DFT results

Formula & Symmetry & Theory & Remark & Result & experiment \\
\hline
La4IrTe3 & Cmmm & r2SCAN+rVV10 & - & mean Bader basin volume (La) 23.8 Å³; mean Bader basin volume (Ir) 36.8 Å³; mean Bader basin volume (Te) 42.5 Å³ & - \\
Al$_8$Au$_5$Y$_2$Si$_2$ & Cmmm, no. 65 & r2SCAN & - & energy of formation -0.64 eV per atom & - \\
Sr2Fe3O3Se2 & Pbam & r2SCAN & - & mean Bader charge (Sr) 1.54 e; mean Bader charge (Fe) 1.19 e; mean Bader charge (O) -1.39 e; mean Bader charge (Se) -1.24 e & - \\
SnZnNbTi & Pmmm, no. 47 & r2SCAN & - & nearest neighbours (Ti–Nb) 2.84 Å; nearest neighbours (Zn–Sn) 2.84 Å & - \\
LaBaCsCl$_6$ & P$\bar{3}$1c, no. 163 & r2SCAN+rVV10 shifted to the HSE06 gap & - & refractive index at 589 nm (across c) 1.62; refractive index at 589 nm (along c) 1.59 & - \\
Y2VRu5Si2 & P4/mbm & r2SCAN & - & net moment 0.00 μB per atom & - \\
Pu$_2$CeK$_3$Se$_6$ & C2/m, no. 12 & r2SCAN+rVV10 & - & sizes of spin moments (with spin-orbit coupling, Ce) 1.01 μB; sizes of spin moments (with spin-orbit coupling, Pu) 4.66 μB; net spin moment (with spin-orbit coupling) 10.71 μB per formula unit & - \\
TlAgCrCl6 & C2 & HSE06 & - & sizes of the largest moments within atomic spheres (Cr) 2.74 μB; sizes of the largest moments within atomic spheres (Ag) 0.40 μB; sizes of the largest moments within atomic spheres (Cl) 0.12 μB & - \\
Mn2TiSb & Fm-3m & r2SCAN & - & electrons per atom (filled shells, Sb 5p) 3.9; band centre from the Fermi level (filled shells, Sb 5p) -4.79 eV & - \\
Mg$_2$AgRb$_3$Cl$_8$ & P$\bar{3}$m1, no. 164 & r2SCAN+rVV10 & - & mean Bader basin volume (Rb) 29.6 Å³; mean Bader basin volume (Ag) 18.7 Å³; mean Bader basin volume (Mg) 5.9 Å³; mean Bader basin volume (Cl) 36.2 Å³ & - \\
TiMgNaCl$_6$ & C2/c, no. 15 & r2SCAN+U & - & electrons per atom (filled shells, Ti 3d) 2.4; band centre from the valence band top (filled shells, Ti 3d) -2.56 eV; electrons per atom (filled shells, Cl 3p) 5.6; band centre from the valence band top (filled shells, Cl 3p) -3.09 eV & - \\
SnAg$_4$F$_{10}$ & I4/m, no. 87 & r2SCAN & - & volume 13.3 Å³ per atom & - \\
ordered YIn$_{0.75}$Ga$_{0.25}$ & P4/mmm, no. 123 & r2SCAN & - & electrons per atom (filled shells, Y 4d) 2.1; band centre from the Fermi level (filled shells, Y 4d) -2.11 eV; electrons per atom (filled shells, In 5s) 1.2; band centre from the Fermi level (filled shells, In 5s) -5.95 eV; electrons per atom (filled shells, In 5p) 2.2; band centre from the Fermi level (filled shells, In 5p) -2.29 eV & - \\
La$_6$SiSb$_2$S$_3$ & C2/m, no. 12 & r2SCAN+rVV10 & - & nearest neighbours (La–S) 2.98 Å; nearest neighbours (La–Si) 3.04 Å; nearest neighbours (La–Sb) 3.16 Å & - \\
In$_2$Pt$_9$Cr & P4/mmm, no. 123 & r2SCAN & - & density 17.9 g/cm³ & - \\
TaLi$_2$O$_3$ & C2/m, no. 12 & r2SCAN & - & volume 9.6 Å³ per atom & - \\
Co2Ti3P6TeO24 & R3 & r2SCAN+U & - & mean Bader basin volume (Co) 11.1 Å³; mean Bader basin volume (Ti) 7.5 Å³; mean Bader basin volume (P) 2.8 Å³; mean Bader basin volume (Te) 14.6 Å³; mean Bader basin volume (O) 15.2 Å³ & - \\
NpSr$_2$O$_2$N$_2$ & I4/mmm, no. 139 & r2SCAN & - & electron density of states mass 4.8 m_e; effective density of conduction states at 300 K 2.7e+20 per cm³; distance to the next conduction band of its spin 0.00 eV; hole mass 0.46 m_e; hole density of states mass 1.6 m_e; effective density of valence states at 300 K 4.9e+19 per cm³ & - \\
WMgLiF$_6$ & P$\bar{3}$1c, no. 163 & r2SCAN+U shifted to the HSE06 gap & - & onset of direct absorption at 1 per μm 4.92 eV; calculated onset above band gap 1.03 eV; onset of direct absorption at 10 per μm 8.11 eV; direct absorption at 589 nm 0.00 per μm; efficiency of an ideal solar cell 0.5 μm thick by direct absorption 0.0 % & - \\
PtPd$_2$Sb$_4$ & C2/m, no. 12 & r2SCAN & metallic, and in good metals electrons carry most of the heat & bulk over shear modulus 2.71; longitudinal sound speed 3.92 km/s; transverse sound speed 1.95 km/s; mean sound speed 2.19 km/s; Debye temperature 232 K; minimum lattice thermal conductivity 0.55 W/(m K) & - \\
Co$_2$MgY$_2$ & C2/c, no. 15 & r2SCAN & - & field gradient Vzz (Y) -4.59 ×10²¹ V/m²; field gradient's asymmetry (Y) 0.68; field gradient Vzz (Mg) 0.91 ×10²¹ V/m²; field gradient's asymmetry (Mg) 0.94; quadrupole coupling size (Mg) 4.39 MHz; highest NQR line (Mg) 1.17 MHz & - \\
Ga$_2$Ca$_3$Ge$_2$ & C2/m, no. 12 & r2SCAN & - & resistivity times mean free path along worst axis 57.1 ×10⁻¹⁶ Ω m² & - \\
Rh$_5$NiHf$_2$ & Pbam, no. 55 & r2SCAN & - & mean Bader basin volume (Hf) 11.7 Å³; mean Bader basin volume (Ni) 12.5 Å³; mean Bader basin volume (Rh) 16.3 Å³ & - \\
SnNi$_2$Y$_4$Ge$_4$ & C2/m, no. 12 & r2SCAN & - & permittivity at 633 nm (ε1) 2.7; permittivity at 633 nm (ε2) 21 & - \\
FeMnCuTe$_3$ & P2$_1$/m, no. 11 & r2SCAN+rVV10 & - & calculated band gap with spin-orbit coupling 0.00 eV & - \\
IrKP & P4/nmm, no. 129 & r2SCAN+rVV10 & - & plasma frequency 3.07 eV; rms Fermi velocity 4.55 ×10⁵ m/s; resistivity times mean free path 24.8 ×10⁻¹⁶ Ω m²; lowest plasma frequency 0.89 eV; highest plasma frequency 3.71 eV; resistivity times mean free path along best axis 17.1 ×10⁻¹⁶ Ω m² & - \\
InAg$_2$BS$_4$ & I$\bar{4}$, no. 82 & r2SCAN & - & electrons per atom (filled shells, Ag 4d) 9.8; band centre from the valence band top (filled shells, Ag 4d) -3.18 eV; electrons per atom (filled shells, In 5s) 1.0; band centre from the valence band top (filled shells, In 5s) -6.77 eV; electrons per atom (filled shells, In 5p) 1.6; electrons per atom (filled shells, B 2p) 2.3 & - \\
Mg$_{14}$CaSb & Amm2, no. 38 & r2SCAN & - & energy of formation -0.06 eV per atom & - \\
Ga$_2$Pd$_3$Mg & P4/mmm, no. 123 & r2SCAN & - & field gradient Vzz (Mg) -0.10 ×10²¹ V/m²; field gradient's asymmetry (Mg) 0.00; quadrupole coupling size (Mg) 0.459 MHz; highest NQR line (Mg) 0.138 MHz; field gradient Vzz (Ga) -0.63 ×10²¹ V/m²; field gradient's asymmetry (Ga) 0.00 & - \\
Ti5Ge2Bi & I4/mcm & r2SCAN & - & elastic constant (C11) 257 GPa; elastic constant (C12) 65.1 GPa; elastic constant (C13) 83.0 GPa; elastic constant (C33) 174 GPa; elastic constant (C44) 70.4 GPa; elastic constant (C66) 74.6 GPa & - \\
Sr3Co2O6 & C2 & r2SCAN+U & - & states at the Fermi level per eV per atom of its element (Sr 4d) 0.005; states at the Fermi level per eV per atom of its element (Co 3d) 0.12; states at the Fermi level per eV per atom of its element (O 2p) 0.077 & - \\
Ba$_3$Si$_6$O$_{12}$N$_2$ & P$\bar{3}$, no. 147 & HSE06 & - & calculated least direct gap 6.61 eV; calculated band gap with spin-orbit coupling 6.35 eV & optical gap 5.25 eV (powder, Tauc plot with exponent 1/2, diffuse reflectance) \\